First-principles data

NiHg7Cs8H8F48 [No. 8] | r2SCAN | ρ_calc 4.88 g/cm³ | formation energy ΔEcp relative to the most competing phases 7 meV atom⁻¹ | cohesive energy of the solid 2.78 eV atom⁻¹
CrB-type ScSi | r2SCAN+rVV10 | ρ_calc 3.37 g/cm³ | formation energy ΔEcp relative to the most competing phases -78 meV atom⁻¹ | cohesive energy of the solid 5.41 eV atom⁻¹ | DOS(EF) 0.48 per eV per atom; vs lab value: density = 3.36 g/cm³ (CrB type)